SevenNet-l3i5+D3(BJ) (machine-learned potential) gives trigonal Al4 S1 Se2 Te1 (P3m1) a volume of 25.8 Å3/atom.